Calculated properties

DFT-r2SCAN gives ordered Cs$_{0.5}$Rb$_{1.5}$LiSb in Pm an average distance d$_{avg}$ from Cs to the 15 nearest atoms of 4.159 angstrom and an average distance d$_{avg}$ from Rb to the 15 nearest atoms of 4.165 angstrom.

DFT-HSE06 predicts that ordered Cs$_{0.5}$K$_{0.5}$LiCdO$_2$ in Cm has an average distance d$_{avg}$ from Cs to the 15 nearest atoms of 3.331 angstrom and an average distance d$_{avg}$ from K to the 15 nearest atoms of 3.247 angstrom.